formula; functional; result
the reaction Mo(CH3NCH2)(N(CH3)2)3* → Mo(N(CH3)2)3* + CH3NCH2* on Mo(111); harmonic transition-state theory on RPBE//rev-vdW-DF2; "log10 k_fwd (s⁻¹) at 200 °C 13.0; log10 k_fwd (s⁻¹) at 300 °C 13.1; log10 k_fwd (s⁻¹) at 400 °C 13.1; log10(k_rev/s⁻¹) at 300 °C, per site at unit coverages -12.6"
CH3NH2* → CH3NH* + H* on Ru(10-11); harmonic transition-state theory on RPBE//rev-vdW-DF2; "log10 k_fwd (s⁻¹) at 200 °C 2.9; log10 k_fwd (s⁻¹) at 300 °C 4.5; log10 k_fwd (s⁻¹) at 400 °C 5.7; log10(k_rev/s⁻¹) at 300 °C, per site at unit coverages 1.9; log₁₀ of the surface reaction probability per collision from the gas phase at 300 °C -6.1"